DFT results

Calculations on BiPbSbO6 in P312 with hybrid DFT (HSE06) yield a longitudinal acoustic velocity (polycrystalline average) of 4.474 km s⁻¹, a speed of sound (shear waves, polycrystal) of 2.347 km s⁻¹ and a Debye temperature from elastic wave velocities of 313.9 K.
Calculations on the (100) facet of matlockite-type GdOCl (7.8 Å slab) with hybrid DFT (HSE06) yield a computed band-gap energy of 5.51 eV.
Calculations on a two-dimensional (2D) nanosheet of Sn2VS2Se4 in Cm (1-layer-thick film) with r²SCAN+D3(BJ) yield a WF of 5.80 eV.
Calculations on ordered Hf2.5Ti0.5ZrO in I4/mmm with TM yield a computed band-gap energy of 0.00 eV.
Calculations on NbV4W5 in P4/mmm with hybrid DFT (HSE06) yield a computed band-gap energy of 0.00 eV.
Calculations on the (010) surface of MnFe3Co2 in Cmmm (6.0 Å film) with PBEsol+SOC yield a WF of 4.93 eV.
Calculations on a Ni atom occupying a vanadium lattice site in AlB2-type VB2 in P6/mmm (1 out of 8) with LAK yield a DOS near EF (about ±0.4 eV) of 0.367 states/eV per atom.
With DD-PBE0, we obtain for Mn2MgP2O8F2 in P1 a computed largest gap near EF of 3.860 eV, a computed HOMO-LUMO energy gap ΔEHL of 3.860 eV and a largest single-site spin moment (m_max) of 3.771 μB.
Calculations on SrIn2I4 (strontium indium iodide) in C2/m with PBEsol+D3(BJ) yield a computed band-gap energy of 2.42 eV.
With DFT (PBEsol), we obtain for the Sr-Mg-Au-Al compound SrMg2Au4Al in R-3m a DOS near EF (about ±0.4 eV) of 0.350 states/eV per atom.
Calculations on the Ca-Rh-Ni compound Ca2Rh3Ni in R-3m with r²SCAN+rVV10+SOC yield a DOS near EF (about ±0.4 eV) of 0.864 states/eV per atom.
With hybrid DFT (HSE06), we obtain for Al6Co6VNb4TaLi6 in P1 a CBM effective mass of 1.50 m_e.
With DFT (PBEsol), we obtain for the Nb-Rh-Au compound NbRhAu in I4mm a cell volume per atom of 16.0 Å^3/atom.
Calculations on the (100) facet of La-Rh-Au compound La2Rh2Au in P4/mbm (7.4 Å slab) with hybrid DFT (HSE06) (remark: doubtful: it includes the strain energy of another functional's geometry) yield a surface energy γ of 1.11 J/m^2.
With HSE06+D3(BJ), we obtain for a neutral Hf interstitial in HfSnS4 in C2/m (36-atom cell, from the pure elements) (remark: doubtful: it includes the strain energy of another functional's geometry) a formation enthalpy of -3.19 eV.
Calculations on a Nb atom occupying a Mo lattice site in MoCs3O3F3 in R3 (1 out of 4) with hybrid DFT (HSE06) yield a lattice constant a of 6.807 angstrom, a c lattice constant of 16.55 angstrom, a mean distance between the dopant and its 3 nearest neighbours of 1.851 angstrom and a volume change per atom of 0.661 %.
Calculations on the Ir-Ni compound Ir3Ni in I4/mmm with hybrid DFT (HSE06) yield a DOS near EF (about ±0.2 eV) of 0.911 states/eV per atom and a ⟨vF⟩ of 4.811 10⁵ m/s.
Calculations on the (11-20) surface of KScS2 in R-3m (3.8 Å film) with DFT (PBEsol) yield a surface energy γ of 0.44 J/m^2.
With MGGAC, we obtain for Y5ZrSb6 in C2/m a DOS near EF (about ±0.4 eV) of 0.267 states/eV per atom.
With SG4, we obtain for a (010)-oriented film of MgPdF4 (magnesium palladium fluoride) (~13 Å slab cut parallel to {110} of the tetragonal parent structure, with Cl occupying the outermost F sites) a WF of 6.98 eV.
Calculations on a Ge atom occupying an Al lattice site in Mo-Al compound MoAl in Fd-3m (1 out of 16) with PBEsol+DMFT yield a largest local d moment surviving at long times in the paramagnet of 0.067 μB and a maximum short-time (τ = 0) d-shell moment of 1.729 μB.
Calculations on the (001) facet of Au-Cu-Al compound Au6CuAl2 in Fmmm (6.2 Å slab) with PET-OMat-S (machine-learned potential) yield a surface energy γ of 0.88 J/m^2.
With mBEEF, we obtain for the V-Pd-Ir compound V14PdIr in Pm-3m (remark: doubtful: the average over energy may be far from the value at the Fermi level itself, and can even change the other way) a DOS near EF (about ±0.4 eV) of 1.169 states/eV per atom.
Calculations on an Ag atom occupying a Cu lattice site (site 1 of 3) in Ca-Cu compound Ca3Cu4 in R-3 (1 out of 16) with DFT (PBEsol) yield a substitution energy E_sub of -0.35 eV.
With DFT (r2SCAN), we obtain for the (11-20) surface of YCr2O6 in P-31m (9.8 Å film) (remark: doubtful) a surface energy γ of 0.44 J/m^2.
Calculations on the (11-20) surface of CdAlSbSe in R3m (10.8 Å film) with DFT (r2SCAN) yield a valence band maximum below the vacuum level of 5.41 eV.
Calculations on neutral antisite Po on the Cu sublattice in CuRa2PoO6 in Fm-3m (relative to the pure elements, supercell of 40 atoms) with r²SCAN+rVV10 (remark: doubtful: it includes the strain energy of another functional's geometry) yield a formation enthalpy of -2.61 eV.
With r²SCAN+SOC, we obtain for a neutral vacant Mo site (8-fold site) in Ta-Mo-Ir compound Ta4Mo3Ir in Pmmm (cell size N_atoms = 32) a DOS near EF (about ±0.4 eV) of 0.577 states/eV per atom.
Calculations on a Ge atom occupying an As lattice site in ordered Ba0.5Ca0.5As in P-6m2 (1 out of 16) with SCAN0 (remark: doubtful) yield a computed largest gap near EF of 0.655 eV and a computed HOMO-LUMO energy gap ΔEHL of 0.655 eV.
With MACE-MPA-0 (machine-learned potential), we obtain for a neutral C interstitial in Ba3Rh2BiO9 in P-3m1 (30-atom cell, from the pure elements) a formation enthalpy of -1.34 eV.
With DFT (r2SCAN), we obtain for the Sc-Rh compound ScRh4 in C2/m a DOS near EF (about ±0.4 eV) of 0.983 states/eV per atom.
With MS-B86bl, we obtain for SrTaNO2 in I4cm a reciprocal of the direction-averaged inverse hole effective mass of 0.542 m_e.